hafnium oxide (HfO2) in #29, point defect La_Hf, charge 0, spin 1/2, about C1 symmetry, nucleus: Hf with 7 O at 2.03 to 2.27 Å, 4.01 Å from the atom with the most spin / hybrid DFT (HSE06) (remark: a lower, rearranged state exists; the electron may be partly the host's own; the isotropic part lacks core polarization) / ¹⁷⁷Hf principal hyperfine coupling constant (smallest in magnitude): 8.02 MHz / intermediate-magnitude principal value of the ¹⁷⁷Hf hyperfine tensor: 8.23 MHz / largest-magnitude principal value of the ¹⁷⁷Hf hyperfine tensor: 23.0 MHz